{"compound": "fcc Cu Σ3(112)[1-10] symmetrical tilt grain boundary with Cr solute", "system": "one solute atom per 0.63 nm²", "method": "DFT-r2SCAN", "remark": "not checked against measurements", "segregation energy to the free surface, referenced to a substitutional solute in bulk Cu, most favourable site on either fracture surface (negative favours segregation) [eV]": -0.14}
{"compound": "In at the coincidence interface of Cu(111) with Al-terminated wurtzite AlN(0001)", "system": "one solute atom per 0.72 nm², matched at 13:9 surface cells, rotated by 13.9°, AlN strained by -2.2% and -2.2%", "method": "DFT-r2SCAN", "remark": "not checked against measurements; an idealized interface, with no sites tried inside the AlN; the conductor would break within itself first", "surface segregation energy, substitutional solute in bulk Cu to the Cu fracture surface, negative if bound [eV]": -1.23}